Calculated properties

## interstitial H in amorphous InGaZnO4 of low density (5.24 g/cm³), 168-atom sample no. 1
HSE06 results
remark: a learned potential made the glass; the activation energy is too high, to judge by measurements
long-range migration barrier from the lowest-energy site, charge state +1: 1.21 eV